Simulation summary

FeRh4ZnIn2 in P4/mmm by GGA-PBEsol → formation energy -0.32 eV/atom
MgHf4Zn5 in P4/mmm by HSE06 hybrid DFT (remark: doubtful: it includes the strain energy of another functional's geometry) → formation energy -0.14 eV/atom